Formula	Case	Method	Remark	Result
SiMe3(OMe) adsorbed on bare Cu2O(111)	associative (non-dissociative) adsorption at 0.81 nm⁻²	rev-vdW-DF2//r2SCAN+rVV10	not checked against measurements	adsorption energy (negative if bound) -1.01 eV
CHF3 adsorbed on hydroxylated m-HfO2(-111), 2.3 terminal + 2.3 bridging OH nm⁻²	associative (non-dissociative) adsorption at 0.76 nm⁻²	RPBE-D3//r2SCAN+rVV10	not checked against measurements	adsorption energy (negative if bound) -0.41 eV
NH3* on bixbyite In2O3(111) fluorinated to 10.1 F per nm²	associative (non-dissociative) adsorption at 0.56 nm⁻²	rev-vdW-DF2//r2SCAN+rVV10	not checked against measurements; one of several forms of this termination; a bond of the surface opens	adsorption energy (negative if bound) -1.63 eV
C2H6 adsorption on Si(100)-2×1 with a single Cl on each atom of every dimer	associative (non-dissociative) adsorption at 0.85 nm⁻²	r2SCAN+rVV10	not checked against measurements	adsorption energy (negative if bound) -0.17 eV
CF2 adsorbate on a bare β-Mo2N(001) slab	associative (non-dissociative) adsorption at 0.69 nm⁻²	rev-vdW-DF2	the same calculation in r2SCAN+rVV10 missed its lab check; the surface is metastable, as it has a lower form; at best metastable, as a reacted form is lower in r2SCAN+rVV10; a bond of the surface opens	adsorption energy (negative if bound) -2.52 eV
SiH4 on Ru(0001) with 6.9 preadsorbed Cl atoms per nm²	surface cell area 1.02 nm²	optB88-vdW//rev-vdW-DF2	the same calculation in rev-vdW-DF2 missed its lab check on clean surfaces; it may split as it lands	adsorption energy (negative if bound) -0.90 eV
O2 on a ScSi(010) surface terminated by both Sc and Si atoms (indexed with c < a < b)	-	rev-vdW-DF2	this method missed its lab check; the program warned about an electronic state	adsorption energy (negative if bound) -4.02 eV; formation energy (against H2O(g) and H2(g)) 0.83 eV
Cl atom adsorbed on bare TaC(100)	coverage of 0.78 nm⁻²	r2SCAN+rVV10	this method missed its lab check	adsorption energy (negative if bound) -4.05 eV; adsorption energy (against half a free Cl2 molecule) -2.74 eV